DFT results

With r2SCAN+U, we obtain for trigonal Ba3MnNb2O9 (barium manganese niobate) (No. 164) an enthalpy of formation of -3.16 eV/atom.
Calculations on monoclinic NbSb2 (niobium diantimonide) (No. 12) with r2SCAN yield an arithmetic mean of the phonon frequencies of 154 cm-1, a first-moment Debye temperature of 296 K, a largest phonon band gap of 0 cm-1, an E_ZPE of 28.7 meV atom⁻¹ and a specific isochoric heat capacity c_v at T = 298 K of 0.211 kJ/(kg K).
With HSE06 + SOC, we obtain for orthorhombic HfTe5 (hafnium pentatelluride) (No. 63) a thermopower S (undoped, a direction, 300 K) of -63 μV K⁻¹, a thermopower S (undoped, a direction, 600 K) of -54 μV K⁻¹, a thermopower S (undoped, a direction, 900 K) of -22 μV K⁻¹, an undoped b-axis Seebeck coefficient at 300 K of -33 μV K⁻¹, an undoped b-axis Seebeck coefficient at 600 K of -210 μV K⁻¹ and an undoped b-axis Seebeck coefficient at 900 K of -209 μV K⁻¹.
Calculations on holes in monoclinic CH3NH3AsO2·H2O (No. 4) with r2SCAN + SOC yield a maximum power factor divided by relaxation time at 300 K of 5.3 ×10¹⁰ W/(m K² s), a maximum power factor divided by relaxation time at 600 K of 9.2 ×10¹⁰ W/(m K² s) and a maximum power factor divided by relaxation time at 900 K of 11 ×10¹⁰ W/(m K² s).